| Crystal | Space group | System | Theory | Result |
|---|---|---|---|---|
| ZrPt2NiSi4 | Pm | +2.4% uniaxial strain along [001] | DFT-PBEsol | longest Zr–neighbour distance in the first coordination sphere 2.955 Å; mean ε_trans -0.960 % |
| Ti2ZrMoSi4 | Pm | -3% uniaxial strain along [001] | DFT-PBE | longest Zr–neighbour distance in the first coordination sphere 2.809 Å; mean ε_trans 0.926 % |
| ZrCl4 (zirconium(IV) chloride) | P2/c, #13 | 3 GPa | r2SCAN+D3(BJ) | longest Zr–neighbour distance in the first coordination sphere 2.640 Å; dilatation ΔV/V -12.58 % |
| ZrGeO4 (zirconium germanate) | Pmn21, #31 | ε_biax = +3% in the (100) plane | DFT-r2SCAN | longest Zr–neighbour distance in the first coordination sphere 2.207 Å; out-of-plane strain ε⊥ for the (100) orientation -1.952 % |
| ZrTiH2 | Pmmm | +2% uniaxial strain along [010] | DFT-PBEsol | longest Zr–neighbour distance in the first coordination sphere 2.016 Å; mean ε_trans -0.576 % |
| ordered Hf0.25Zr0.75O2 | Amm2, #38 | - | DFT-r2SCAN | longest Zr–neighbour distance in the first coordination sphere 2.078 Å |
| C1 Hf1 N1 Zr1 | Cm, #8 | ε_biax = +2% in the (010) plane | DFT-r2SCAN | longest Zr–neighbour distance in the first coordination sphere 2.387 Å; out-of-plane strain ε⊥ for the (010) orientation -0.972 % |
| Ge1 Hf2 O8 Zr1 | P2/m, #10 | ε_biax = -1.5% in the (001) plane | DFT-r2SCAN | longest Zr–neighbour distance in the first coordination sphere 2.116 Å; out-of-plane strain ε⊥ for the (001) orientation 1.795 % |
| Mo1 Si8 Ti2 Zr1 | C222, #21 | - | DFT-PBE | longest Zr–neighbour distance in the first coordination sphere 2.858 Å |
| ZrNb2MoN4 | Cm | +2% biaxial strain in the (100) plane | DFT-r2SCAN | longest Zr–neighbour distance in the first coordination sphere 2.331 Å; out-of-plane strain ε⊥ for the (100) orientation -1.084 % |
| ZrSi2 | Fddd | +1.5% biaxial strain in the (001) plane | DFT-PBEsol | longest Zr–neighbour distance in the first coordination sphere 3.007 Å; out-of-plane strain ε⊥ for the (001) orientation -0.514 % |
| PbZrO3 (lead zirconium oxide) | Amm2, #38 | ε_biax = -2.4% in the (001) plane | DFT-PBE | longest Zr–neighbour distance in the first coordination sphere 2.258 Å; out-of-plane strain ε⊥ for the (001) orientation 2.328 % |
| Pb2ZrSnO6 | Pmm2 | - | DFT-r2SCAN | longest Zr–neighbour distance in the first coordination sphere 2.165 Å |
| ZrAlB4 | Pmmm | - | DFT-PBE | longest Zr–neighbour distance in the first coordination sphere 2.491 Å |
| ordered Hf0.5Zr0.5NiAl | Amm2, #38 | ε_biax = -2% in the (001) plane | DFT-PBEsol | longest Zr–neighbour distance in the first coordination sphere 2.983 Å; out-of-plane strain ε⊥ for the (001) orientation 1.703 % |
| HfZrTi2N4 | Pmmm | +1.6% biaxial strain in the (010) plane | DFT-PBEsol | longest Zr–neighbour distance in the first coordination sphere 2.254 Å; out-of-plane strain ε⊥ for the (010) orientation -0.700 % |
| Hf3Zr3N4 | C2/m | -1.5% uniaxial strain along [001] | DFT-PBE | longest Zr–neighbour distance in the first coordination sphere 2.291 Å; mean ε_trans 0.370 % |
| ordered Zr0.25Ti0.75Si | Cmc21, #36 | ε_biax = -1.5% in the (100) plane | DFT-r2SCAN | longest Zr–neighbour distance in the first coordination sphere 2.809 Å; out-of-plane strain ε⊥ for the (100) orientation 1.057 % |
| ordered Hf0.5Zr0.5Si | Pmc21, #26 | - | DFT-PBE | longest Zr–neighbour distance in the first coordination sphere 2.914 Å |
| Ge2 Pt1 Zr1 | Pmn21, #31 | - | DFT-PBEsol | longest Zr–neighbour distance in the first coordination sphere 3.244 Å |
| polar orthorhombic zirconium oxide | - | ε_[010] = -1.5%, uniaxial | DFT-PBE | longest Zr–neighbour distance in the first coordination sphere 2.293 Å; mean ε_trans 0.432 % |
| N2 O3 Zr3 | Cmc21, #36 | ε_biax = +2.25% in the (001) plane | DFT-PBEsol | longest Zr–neighbour distance in the first coordination sphere 2.462 Å; out-of-plane strain ε⊥ for the (001) orientation -1.607 % |
| ordered ZrSe1.5S0.5 | Cm, #8 | ε_biax = -0.5% in the (100) plane | PBE+D3(BJ) | longest Zr–neighbour distance in the first coordination sphere 2.693 Å; out-of-plane strain ε⊥ for the (100) orientation 0.188 % |
| Zr2Mo5CrN8 | P2/m | +2.4% biaxial strain in the (001) plane | DFT-PBEsol | longest Zr–neighbour distance in the first coordination sphere 2.287 Å; out-of-plane strain ε⊥ for the (001) orientation -1.195 % |